Computed values

reduced-density amorphous InGaZnO4 (ρ = 4.75 g cm⁻³), In atom (neighbours O at 2.05, 2.06, 2.12, 2.19 and 2.32 Å; nearest metal Ga at 3.19 Å; 4.32 Å from the defect) at an O vacancy (charge +1; the missing O was bonded to 1 In and 2 Ga; nearest metals In at 1.8 Å, Ga at 1.8 Å, Ga at 2.8 Å, Ga at 3.2 Å and Zn at 3.6 Å)
functional: r2SCAN
remark: not checked against measurements; a learned potential made the glass; this method's Ga and In couplings were 30 to 70% too small in two measured radicals; the isotropic part lacks core polarization; this form is never the stable one in HSE06
A_iso(¹¹⁵In): 111 MHz
¹¹⁵In hyperfine interaction along the principal axis of weakest coupling: 108 MHz
principal ¹¹⁵In hyperfine coupling constant of intermediate magnitude: 108 MHz
strongest principal hyperfine coupling to the indium-115 nucleus: 117 MHz